Computed values

## Ag at the Σ5 (310)[001] symmetric tilt grain boundary in fcc Rh, one solute atom per 0.91 nm²
DFT (r2SCAN) results
remark: not checked against measurements
segregation energy to the free surface, referenced to a substitutional solute in bulk Rh, without solute migration to another surface site after cleavage (negative favours segregation): -1.23 eV

## S at the Rh/TiN coincidence phase boundary with (111) planes facing each other and Ti-terminated TiN, one impurity atom per 1.00 nm², near-coincidence match of 16:13 surface cells, in-plane rotation 13.9°, misfit accommodated by straining TiN -0.4% and -0.4%
DFT (r2SCAN) results
remark: not checked against measurements; an idealized interface, with no sites tried inside the TiN; the conductor would break within itself first
ΔE_seg^s, bulk Rh substitutional site → Rh fracture surface (negative if segregation is favored): -3.51 eV